Computed values

According to r2SCAN, Lu3GeC (space group Cmcm, #63) has an energy of formation of -0.70 eV/atom.

At the r²SCAN+U level, CaYNiTaO6 (space group Pc, #7) shows a bulk modulus of 172 GPa.